Calculated properties

B2 TiRu, substitutional W impurity at the Ru site (W<sub>Ru</sub>), substituted fraction x = 1/16 | DFT (PBEsol) | density of electronic states g(E) within roughly 0.4 eV on either side of the Fermi level: 0.341 states/eV per atom
LaCoNiAs<sub>2</sub> [Cmme], substitutional P impurity at the As site (P<sub>As</sub>) (4-fold site), substituted fraction x = 1/12 | r2SCAN meta-GGA | density of electronic states g(E) within roughly 0.4 eV on either side of the Fermi level: 0.561 states/eV per atom